First-principles data

Task: estimate the HSE06 on r²SCAN+rVV10 geometries result for wurtzite ZnS (stress-free) (remark: this method missed its lab check).
Answer: calculated electronic band gap 3.50 eV